Simulation summary

| Crystal | System | Functional | Remark | Result |
|---|---|---|---|---|
| amorphous Al2O3 with 7.2 OH per nm² | reaction O-H* + MoO2Cl2 → O-MoO2Cl* + HCl at a full inhibitor layer of butyltrihydroxysilane (bound by Si(nBu)(OH)3 + OH* → SiC4H11O3* + H2O; 3.6 per nm²), 1.11 nm² cell | rev-vdW-DF2//r2SCAN+rVV10 | not checked against measurements; from a constrained structure, not a true saddle; one patch of a glass that a learned potential made; the slab has a lower form | ΔE$_{TS}$ (vs. separated reactants) 0.63 eV; surface reaction barrier starting from the adsorbed state 1.06 eV |
| the product complex of the gas-phase ligand exchange MoOF4 + Al(CH3)3 → MoO(CH3)F3 + Al(CH3)2F | singlet | r2SCAN-D4//ωB97X-D3(BJ) (ωB97X-V for some structures) | not checked against measurements | relative enthalpy at 298 K (vs. separated reactants) -176.7 kJ mol⁻¹ |
| ZrBr$_4$ on an otherwise clean Cu(111) surface | molecular adsorption, coverage 1.14 nm⁻² | r2SCAN+rVV10 | - | surface deformation energy 0.26 eV; adsorbate preparation energy 2.47 eV; ΔE$_{int}$ of the deformed adsorbate and slab -4.70 eV; adsorption energy contribution from nonlocal vdW correlation -0.87 eV; change in zero-point energy upon adsorption 0.00 eV; ω$_{max}$ of the adsorbate (harmonic) 283 cm^-1 |
| amorphous Ga-Zn mixed oxide with a molar Ga-to-Zn ratio of 1:2 | O atom (neighbours Ga at 1.83 Å (which has 4 O), Ga at 1.83 Å (4 O), Ga at 2.08 Å (5 O)), pristine structure from quench run 1 | r2SCAN | not checked against measurements; a learned potential made the glass | initial-state O 1s binding energy relative to the average for oxygen in the defect-free film 0.09 eV |